Simulation summary

| crystal | space group | theory | result |
|---|---|---|---|
| Mn3(P2O7)2 | P1 | r2SCAN+U | volume 14.0 Å³ per atom |
| rhombohedral BaF6Zr | R-3m, rhombohedral | r2SCAN | nearest neighbours (Zr–F) 2.01 Å; nearest neighbours (Ba–F) 2.78 Å |
| monoclinic NbPt8Zn2 | C2/m, monoclinic | r2SCAN | states at the Fermi level 0.73 per eV per atom |
| monoclinic Ag2F8NiRh | P2/m, monoclinic | r2SCAN+U | field gradient Vzz (Rh) 8.05 ×10²¹ V/m²; field gradient's asymmetry (Rh) 0.60 |
| trigonal BiCl6NiTl | P312, trigonal | r2SCAN+U+rVV10 | distance to the next valence band of its spin 0.08 eV |
| AgRuF7 | P21/c | r2SCAN+rVV10 | bulk over shear modulus 2.61; longitudinal sound speed 2.86 km/s; transverse sound speed 1.44 km/s; mean sound speed 1.62 km/s; Debye temperature 202 K; minimum lattice thermal conductivity 0.56 W/(m K) |
| Pr3Si2S8I | C2/c | r2SCAN | electrons per atom (filled shells, Pr 5d) 1.7; electrons per atom (filled shells, Si 3p) 2.2; electrons per atom (filled shells, S 3p) 4.7; band centre from the valence band top (filled shells, S 3p) -2.15 eV; electrons per atom (filled shells, I 5p) 5.3; band centre from the valence band top (filled shells, I 5p) -1.14 eV |
| rhombohedral NaO12V3Zr2 | R-3c, rhombohedral | HSE06 | calculated least direct gap 4.59 eV; calculated band gap with spin-orbit coupling 4.42 eV |
| tetragonal LaY4 | I4/m, tetragonal | r2SCAN | net moment 0.00 μB per atom |
| triclinic Cu6F11O | P1, triclinic | r2SCAN | hole mass (at 13° from c) 12 m_e; hole mass (at 16° from the normal to the ac plane) 17 m_e; hole mass (at 10° from the normal to the bc plane) 42 m_e |
| monoclinic BiBr6K2Na | P2_1/c, monoclinic | r2SCAN+rVV10 | quadrupole coupling size (Na) 0.488 MHz; highest NQR line (Na) 0.261 MHz; field gradient Vzz (Bi) 2.95 ×10²¹ V/m²; field gradient's asymmetry (Bi) 0.69; quadrupole coupling size (Bi) 30.1 MHz; highest NQR line (Bi) 4.83 MHz |
| monoclinic BiPdScSe3 | P2_1/m, monoclinic | r2SCAN+rVV10 | field gradient Vzz (Bi) -37.4 ×10²¹ V/m²; field gradient's asymmetry (Bi) 0.53; quadrupole coupling size (Bi) 382 MHz; highest NQR line (Bi) 62.1 MHz; field gradient Vzz (Sc) 1.50 ×10²¹ V/m²; field gradient's asymmetry (Sc) 0.23 |